With WC, we obtain for SrHfO3 (Imma) (+1.5% biaxial strain in the (001) plane) a me* of 0.55 m_0.

With PBEsol, we obtain for ScYO3 (C2/m) (remark: doubtful) a me* of 1.77 m_0.